Simulation summary

PBEsol run on Mg₂O₈SiSn₂ (No. 12) finished: electron band mass = 0.32 m₀
PBEsol run on intermetallic PdNi₃Au₃In₃ (No. 156), biaxially strained by -1.6% in the (0001) plane finished: mean atomic volume = 17 Å3/atom
PBEsol+DMFT run on copper(III) fluoride (No. 12) finished: largest local d moment surviving at long times in the paramagnet = 1.799 μ_B, largest instantaneous d-electron local moment = 1.846 μ_B
PET-OMat-S (machine-learned potential) run on Ga₂SnTe (gallium tin telluride) (No. 122) (remark: without LO-TO splitting) finished: top zone-centre optical mode = 221 cm^-1
PBEsol run on intermetallic Cr₈Ir (No. 139), +1.5% strain applied along the [001] axis finished: mean atomic volume = 12 Å3/atom
WC run on HfTaF₆ (hafnium tantalum fluoride) (No. 225) (remark: doubtful: a missing or small moment may come from starting with too little spin, or none) finished: mean atomic volume = 17 Å3/atom
PBEsol run on Al₄AsBi₅Ga₂ (No. 156) finished: mean atomic volume = 30 Å3/atom
SG4 run on TlInCuCl2Br2 (Cmcm) finished: density of states N(E) averaged over approximately EF ± 0.4 eV = 0.428 states/eV per atom
vdW-DF-cx run on MgMn₂NbO₆ (magnesium manganese niobium oxide) (No. 1) (remark: doubtful) finished: hole conductivity effective mass (directional harmonic mean) = 4.787 m₀
PET-OMat-S (machine-learned potential) run on CaZnTeSO8 (P3m1) finished: lowest zone-center optical phonon frequency (negative if imaginary) = -151.7 cm^-1
r²SCAN run on intermetallic ScMnIr₄ (No. 216) (remark: not the ground state) finished: mean atomic volume = 16 Å3/atom
LDA run on HgPb₂S₂Te (No. 119) (remark: doubtful: it includes the strain energy of another functional's geometry) finished: E_f = -0.2 eV/atom
PET-OMat-S (machine-learned potential) run on ordered Cs₀.₅K₀.₅CaSb (No. 99) finished: mean atomic volume = 42 Å3/atom
PBE+U run on intermetallic Gd₃Cu₃Ga₈ (No. 71) finished: net magnetic moment μ = 1.6 μB per atom
PBEsol+D3 run on Cu₂PbAs₂ (copper lead arsenide) (No. 122) finished: density of states N(E) averaged over approximately EF ± 0.2 eV = 0.327 states/eV per atom
SevenNet-l3i5 (machine-learned potential) run on Ru₃Ge (ruthenium germanide) (No. 221) finished: E_f = 0.0 eV/atom
PBEsol run on Ga2Al3N4P (I-4m2) finished: mean atomic volume = 12 Å3/atom
PBEsol run on Ta₂Ge₃ (tantalum germanide) (No. 12) finished: mean atomic volume = 16 Å3/atom
r²SCAN run on intermetallic Hf₂RhCu₃Al₂ (No. 156) finished: mean atomic volume = 15 Å3/atom
HLE17 run on AgBa₂O₆Sb (No. 87) finished: calculated VBM–CBM gap = 0.8 eV
MACE-MPA-0 (machine-learned potential) run on intermetallic Zr₅Zn (No. 123) finished: c44 = 53.68 GPa, Poisson's ratio from the Hill-averaged bulk and shear moduli = 0.372, longitudinal wave speed cL in a polycrystal = 4.345 km/s, aggregate shear-wave velocity VS = 1.960 km/s, elastic Debye temperature θD = 235.6 K
rVV10 run on C₆H₈N₂ (No. 14), under 6 GPa finished: lowest zone-center optical phonon frequency (negative if imaginary) = 102.5 cm^-1
LDA run on scheelite-type INaO₄, biaxially strained by +1% in the (001) plane finished: calculated VBM–CBM gap = 1.2 eV
MACE-MPA-0 (machine-learned potential) run on intermetallic Ta₅Ru (No. 12) finished: mean atomic volume = 17 Å3/atom